Simulation summary

HSE06//r2SCAN+rVV10 run on HF/α-Al2O3(1-102) adsorption system (6.6 molecules nm⁻², initially clean surface), removal of one surface atom as AlF3(g), 1.22 nm² surface cell (remark: not checked against measurements; an upper bound) finished: lowest-energy removal cost among the sites examined, any ligands taken off the surface = 4.21 eV
r2SCAN meta-GGA run on HfO2 (Pca21), N on O's site next to Ti on Hf's site, charge +3, at a 3-fold site of O, C1 symmetry, local vibrational mode: the only one (remark: its lab check passed, but had no case like this; the structure may be metastable in r2SCAN) finished: harmonic frequency = 941 cm^-1, ν̃_harm (¹⁴N → ¹⁵N at the defect's N) = 922 cm^-1
HSE06 on r2SCAN geometries run on a-GaZnO (Ga:Zn = 1:2), Zn atom (bonded to 4 O; 3.92 Å from the defect) at an O vacancy (charge +2; the missing O was bonded to 1 Ga and 3 Zn; nearest metals Zn at 2.1 Å, Zn at 2.3 Å, Zn at 2.5 Å, Ga at 3.1 Å and Zn at 3.3 Å) (remark: such values missed their lab check; a learned potential made the glass; includes a lasting rearrangement of the glass; the sign means little, as η is near 1) finished: C_Q(⁶⁷Zn) = -36.3 MHz
r2SCAN+rVV10 run on a free-standing (0001) film of 6 cation layers cut from wurtzite (P63mc) GaN, 2×2 cell, with 2 × (Cl⁻ added on the positive face and H⁺ added on the negative face) per 35 Å² cell (remark: not checked against measurements) finished: d_1,2 (cation layers numbered from the P+ surface) = 2.599 angstrom, d_2,3 (cation layers numbered from the P+ surface) = 2.579 angstrom, d_3,4 (cation layers numbered from the P+ surface) = 2.577 angstrom, d_4,5 (cation layers numbered from the P+ surface) = 2.577 angstrom, d_5,6 (cation layers numbered from the P+ surface) = 2.582 angstrom
rev-vdW-DF2 run on O3(ads) → O2(ads) + O(ads) on acetylacetonate-covered Ir(111) (1.9 ligands/nm²), 1.61 nm² cell, acac: acetylacetonate (remark: this method missed its lab check on clean surfaces' barriers; an adsorbed state may be short-lived; it may split as it lands; no saddle was found on the path) finished: maximum energy along the proposed reaction path, relative to the adsorbed reactant = 0.00 eV
r2SCAN meta-GGA run on cubic silver (Fm-3m, cubic), substitutional Be dopant (remark: not checked against measurements) finished: dissolution energy of Be, referenced to bulk Be = 1.04 eV
r2SCAN meta-GGA run on cubic ruthenium monosilicide (Pm-3m, cubic), V in solid solution, Δμ_i ≤ 0 and vacancy E_f ≥ 0 as the only bounds on the rich limits, no limits from other compounds (remark: this method missed its lab check; the lone guest isn't fully relaxed; this route is in doubt) finished: Ru-rich equilibrium activation enthalpy of diffusion via V_Ru, with its most stable site as the zero of energy = 4.48 eV, activation energy for Si-vacancy-mediated diffusion at equilibrium under Ru-rich conditions, referenced to the most stable site = 3.93 eV, activation energy for Ru-vacancy-mediated diffusion at equilibrium under Si-rich conditions, referenced to the most stable site = 4.21 eV, Si-rich equilibrium activation enthalpy of diffusion via V_Si, with its most stable site as the zero of energy = 4.74 eV
DFT (PBEsol) run on bare Mo(110), band of the antisymmetric stretch of H bonded to Mo and Si (mixed with the symmetric stretch of H bonded to Mo and Si; one mode per cell) at the reacting site after the step SiH2Cl* → SiH2* + Cl* (earlier: SiH2Cl2 dissociates at its bond to Cl), 1.1 nm² cell (remark: not checked against measurements; the product may have lower forms) finished: infrared intensity per cell for polarization perpendicular to the surface = 0.4 km/mol
ωB97M-V//ωB97X-D3(BJ) run on ligand-exchange pathway from GaF3 + SiH2I2 to GaF2I + SiH2FI in the gas phase (remark: not checked against measurements) finished: singlet TS enthalpy relative to isolated reactants (T = 298 K) = -43.1 kJ mol⁻¹
harmonic transition-state theory on rev-vdW-DF2 run on SiH4(ad) + F(ad) → SiH3(ad) + HF(ad) on Si-terminated ZrSi2(021), axes chosen so that c < a < b (remark: this method missed its lab check on barriers; only an estimate, as no saddle converged) finished: log10 of the forward rate constant in s⁻¹ at 200 °C, per site at unit coverages = 2.8, log10 of the forward rate constant in s⁻¹ at 300 °C, per site at unit coverages = 4.5, log10 of the forward rate constant in s⁻¹ at 400 °C, per site at unit coverages = 5.6, log10 of the reverse rate constant in s⁻¹ at 300 °C, per site at unit coverages = 7.2
HSE06 hybrid DFT run on cubic ordered Ga0.25Al0.75P (P-43m, cubic), substitutional Ba impurity at the Al site, ordered phase of the alloy (remark: a lower state may be missing; not checked against measurements) finished: (0/+) level relative to the valence band maximum = 0.52 eV, (0/+) level's depth below the conduction band minimum = 1.79 eV, (-/0) level relative to the valence band maximum = 1.05 eV, (-/0) level's depth below the conduction band minimum = 1.25 eV
harmonic transition-state theory on optB88-vdW//rev-vdW-DF2 run on elementary step CH3OH* → CH3* + OH* over Ru(0001) in the presence of 9.8 preadsorbed CO species per nm², surface cell area 1.02 nm² (remark: the same calculation in rev-vdW-DF2 missed its lab check on clean surfaces' barriers; the barrier may be too high, as the path starts above the reactants' lowest state) finished: 200 °C forward rate constant, log10(k/s⁻¹) = -6.3, 300 °C forward rate constant, log10(k/s⁻¹) = -2.7, 400 °C forward rate constant, log10(k/s⁻¹) = -0.1, log10 of the reverse rate constant in s⁻¹ at 300 °C, per site at unit coverages = -5.7, log10(reaction probability per collision from the gas) at 300 °C, site blocking by the layer ignored = -10.8